DFT results

| Crystal | Symmetry | System | Functional | Remark | Result |
|---|---|---|---|---|---|
| HgSnSe | Cmme, No. 67 | - | PBEsol+D3(BJ) | doubtful: it includes the strain energy of another functional's geometry | formation energy -0.24 eV per atom |
| Sc4SnGeS2 | P2/m, No. 10 | 1 + 1 superlattice | PBEsol | - | calculated E_g 0.00 eV |
| InAl2GaP2Sb2 | P1, No. 1 | - | HSE06 | - | volume 25.6 Å3/atom |
| Ag3Pt | Pm-3m, No. 221 | - | mBEEF | doubtful | density of states N(E) averaged over approximately E_F ± 0.4 eV 0.277 states/eV per atom |